{"formula": "LaY3N4", "sg": "P2/c", "xc": "r²SCAN", "conduction-band effective mass along the [101] axis [m0]": 0.19, "electron mass parallel to the b-axis [m0]": 0.20, "conduction-band effective mass along the [10−1] axis [m0]": 0.58}
{"formula": "TlSbO3", "sg": "P6322, no. 182", "xc": "r2SCAN+rVV10", "electron effective mass in the ab plane [m0]": 2.6, "electron effective mass along the c axis [m0]": 0.96}
{"formula": "RbLaVS4", "sg": "P-1, no. 2", "xc": "r2SCAN+rVV10", "effective electron mass at 17° to the [110] direction [m0]": 2.6, "effective electron mass at 19° to the [1−10] direction [m0]": 4.5, "electron effective mass at 10° from c* [m0]": 13}
{"formula": "K2CeYO4", "sg": "P2/m", "xc": "r2SCAN+U", "electron effective mass at 8° from c* [m0]": 0.70, "conduction-band effective mass normal to that direction [m0]": 0.86}
{"formula": "KScSiS4", "sg": "P21, no. 4", "xc": "r²SCAN", "electron mass parallel to the b-axis [m0]": 1.3, "m_e* (6° from [100]) [m0]": 2.7, "electron effective mass at 6° from c* [m0]": 22}
{"formula": "C12H14Br2SiZr", "sg": "C2/c, no. 15", "xc": "r2SCAN+rVV10", "m_e* (12° from a*) [m0]": 4.2, "electron mass parallel to the b-axis [m0]": 14, "conduction-band effective mass at 12° from the c axis [m0]": 23}
{"formula": "HgSnI2", "sg": "R3m", "xc": "r2SCAN+rVV10", "electron effective mass in the ab plane [m0]": 0.26, "electron effective mass along the c axis [m0]": 0.55}
{"formula": "Ba4AgGaS6", "sg": "P21/c, no. 14", "xc": "r2SCAN+rVV10", "conduction-band effective mass along a [m0]": 0.32, "electron mass parallel to the b-axis [m0]": 0.64, "electron effective mass perpendicular to the ab plane [m0]": 1.1}
{"formula": "KCaNb2O6F", "sg": "Imma, no. 74", "xc": "r²SCAN", "conduction-band effective mass along a [m0]": 0.62, "electron effective mass along the c axis [m0]": 0.98, "electron mass parallel to the b-axis [m0]": 1.2}
{"formula": "Cs2Mo3O9(SeO3)", "sg": "P63, no. 173", "xc": "r²SCAN", "electron effective mass in the ab plane [m0]": 5.9}
{"formula": "BaBi2Mo4O16", "sg": "C2/c, no. 15", "xc": "r²SCAN", "conduction-band effective mass along a [m0]": 1.2, "electron mass parallel to the b-axis [m0]": 6.2}
{"formula": "monoclinic HoP5O14", "sg": "C2/c, no. 15", "xc": "r²SCAN", "conduction-band effective mass at 3° from the c axis [m0]": 0.61, "conduction-band effective mass normal to that direction [m0]": 0.53}
{"formula": "SrMg2MnH8", "sg": "P-3m1, no. 164", "xc": "r²SCAN", "electron effective mass in the ab plane [m0]": 2.6, "electron effective mass along the c axis [m0]": 36}
{"formula": "KMnTiS3", "sg": "P-1, no. 2", "xc": "r²SCAN", "electron mass parallel to the b-axis [m0]": 0.47, "electron effective mass perpendicular to the ab plane [m0]": 11}
{"formula": "Ba3GaAs3", "sg": "Pnma, no. 62", "xc": "r2SCAN+rVV10", "electron mass parallel to the b-axis [m0]": 0.17, "electron effective mass along the c axis [m0]": 1.4, "conduction-band effective mass along a [m0]": 2.0}
{"formula": "K2NaPmBr6", "sg": "P21/c", "xc": "r2SCAN+rVV10", "electron mass parallel to the b-axis [m0]": 7.5, "conduction-band effective mass along a [m0]": 8.8, "electron effective mass perpendicular to the ab plane [m0]": 13}
{"formula": "Hg(NO3)(OH) (mercury(II) hydroxide nitrate)", "sg": "P21/c, no. 14", "xc": "r2SCAN+rVV10", "electron mass parallel to the b-axis [m0]": 0.55, "m_e* (13° from a*) [m0]": 0.60, "conduction-band effective mass at 13° from the c axis [m0]": 0.96}
{"formula": "CsRb3Au6S5", "sg": "P31m, no. 157", "xc": "r2SCAN+rVV10", "electron effective mass in the ab plane [m0]": 0.53, "electron effective mass along the c axis [m0]": 0.93}
{"formula": "C11H14N2O6S", "sg": "P21, no. 4", "xc": "r2SCAN+rVV10", "electron mass parallel to the b-axis [m0]": 2.1, "m_e* (9° from [100]) [m0]": 2.4, "electron effective mass at 9° from c* [m0]": 9.7}
{"formula": "(NO2)AsF6", "sg": "C2/m", "xc": "r2SCAN+rVV10", "conduction-band effective mass along a [m0]": 17, "electron mass parallel to the b-axis [m0]": 21}
{"formula": "C8H6CuN3", "sg": "P21/c, no. 14", "xc": "r2SCAN+rVV10", "effective electron mass at 22° to the [101] direction [m0]": 2.4, "electron mass parallel to the b-axis [m0]": 2.4, "effective electron mass at 14° to the [10−1] direction [m0]": 9.6}
{"formula": "KSbS2", "sg": "C2/c, no. 15", "xc": "r2SCAN+rVV10", "m_e* (5° from [100]) [m0]": 0.41, "electron mass parallel to the b-axis [m0]": 0.44, "electron effective mass at 5° from c* [m0]": 4.8}
{"formula": "Fr2MnSe2", "sg": "Ibam", "xc": "r2SCAN+rVV10", "conduction-band effective mass along a [m0]": 0.26, "electron mass parallel to the b-axis [m0]": 0.28, "electron effective mass along the c axis [m0]": 0.28}
{"formula": "C7H2NBr3", "sg": "P21/m, no. 11", "xc": "r2SCAN+rVV10", "effective electron mass at 25° to the [101] direction [m0]": 1.2, "effective electron mass at 6° to the [10−1] direction [m0]": 4.1, "electron mass parallel to the b-axis [m0]": 11}
{"formula": "PbTmInBr6", "sg": "P-31c", "xc": "r2SCAN+rVV10", "electron effective mass in the ab plane [m0]": 0.90, "electron effective mass along the c axis [m0]": 1.6}
{"formula": "Cu2ZnSiTeS3", "sg": "Cm, no. 8", "xc": "r²SCAN", "electron mass parallel to the b-axis [m0]": 0.20, "conduction-band effective mass at 13° from the c axis [m0]": 0.28, "m_e* (13° from a*) [m0]": 0.32}
{"formula": "AcBeThN3", "sg": "P21/m", "xc": "r²SCAN", "electron mass parallel to the b-axis [m0]": 0.38, "conduction-band effective mass at 10° from the c axis [m0]": 0.50, "m_e* (10° from a*) [m0]": 1.3}
{"formula": "Ba2CaGa2As4", "sg": "C2/m, no. 12", "xc": "r2SCAN+rVV10", "electron mass parallel to the b-axis [m0]": 0.11, "electron effective mass at 28° from c* [m0]": 0.57, "effective electron mass at 6° to the [10−1] direction [m0]": 2.1}
{"formula": "Ba3UVS6", "sg": "R-3c, no. 167", "xc": "r2SCAN+rVV10", "electron effective mass in the ab plane [m0]": 8.0, "electron effective mass along the c axis [m0]": 1.1}
{"formula": "Pb7Fe7F34", "sg": "P-1", "xc": "r2SCAN+U", "conduction-band effective mass along the [01−1] axis [m0]": 48}
{"formula": "Li4PtRhO6", "sg": "C2", "xc": "r²SCAN", "electron mass parallel to the b-axis [m0]": 16, "conduction-band effective mass along a [m0]": 23}
{"formula": "CsBe4(BO3)3", "sg": "Pnma, no. 62", "xc": "r²SCAN", "conduction-band effective mass along a [m0]": 0.56, "electron effective mass along the c axis [m0]": 0.60, "electron mass parallel to the b-axis [m0]": 0.68}